## tetragonal Ga3AsBi2 (space group P4/mmm)
PET-OMAD-S (machine-learned potential) results
elastic constant C44: 1.71 GPa
VRH Poisson's ratio: 0.451
longitudinal wave velocity of the polycrystalline aggregate: 2.650 km/s
transverse sound velocity v_t of the polycrystalline aggregate: 0.792 km/s
Debye temperature (elastic): 95.02 K

## hexagonal TiCr2VC2 (space group P6_3/mmc)
PET-OMat-S (machine-learned potential) results
atomic volume: 10.7 A^3/atom

## tetragonal Ta4VW (space group P4mm)
DFT-PBEsol results
DOS within ~0.4 eV of E_F: 1.216 states/eV per atom

## orthorhombic Cu3In2Sb (space group Amm2)
DFT-r2SCAN results
density: 7.997 g/cm3
average distance from each atom to its closest neighbor: 2.640 angstrom
a-axis lattice constant: 4.208 angstrom
lattice constant b: 4.200 angstrom
cell length c: 12.74 angstrom
average Sb-site bond length (12 nearest neighbors): 3.053 angstrom

## tetragonal YAg2Pb2 (space group I4/mmm)
SCAN+rVV10 results
DOS within ~0.2 eV of E_F: 0.281 states/eV per atom

## orthorhombic CaMn2O3 (space group Cmmm)
PBEsol+DMFT results
largest screened d-shell local moment in the paramagnetic phase: 4.714 μB
largest unscreened (instantaneous) d-shell local moment: 4.743 μB

## orthorhombic PbTiSe3 (space group Amm2)
MACE-MPA-0 (machine-learned potential) results
min. optical phonon freq. at Γ (imag. as negative): -35.48 1/cm

## trigonal Sc2O (space group P-3m1)
r²SCAN+rVV10 results
remark: doubtful: it includes the strain energy of another functional's geometry
ΔE_f: -2.17 eV/atom

## Cu3AuSn6 (space group R-3m), -3% uniaxial strain along [0001]
HISS results
DOS within ~0.2 eV of E_F: 0.319 states/eV per atom
total energy per atom referenced to zero strain: 5.217 meV atom⁻¹
uniaxial stress σ (positive in tension): -2.592 GPa

## monoclinic SnPt3S3Se5 (space group Pm), +2% biaxial strain in the (001) plane
rev-vdW-DF2 results
DOS within ~0.4 eV of E_F: 0.233 states/eV per atom
total energy per atom referenced to zero strain: 7.270 meV atom⁻¹
mean in-plane normal stress in the tension-positive convention: 2.729 GPa

## monoclinic Si3Ge4 (space group C2/m), at 1 GPa
DFT-PBEsol results
m_h* (harmonic average over directions): 0.137 m₀

## orthorhombic ordered Sr1.5Ca0.5Au3Ag (space group F222)
GAM results
DOS within ~0.4 eV of E_F: 0.337 states/eV per atom

## TiPtNiGa (space group F-43m)
AM05 results
DOS within ~0.2 eV of E_F: 0.809 states/eV per atom
Fermi velocity averaged over the Fermi surface: 2.851 10⁵ m/s

## trigonal Ta3WTi2C6 (space group P-3m1)
DFT-PBEsol results
K_0: 322 GPa

## trigonal NbV2S2Se4 (space group P3m1), spins ferromagnetic
HLE17 results
remark: doubtful
net magnetic moment μ: 0.12 μ_B/atom

## trigonal MgMnTeO6 (space group P312), at 8 GPa
DFT-PBEsol results
remark: not the ground state
relative volume change: -5.468 %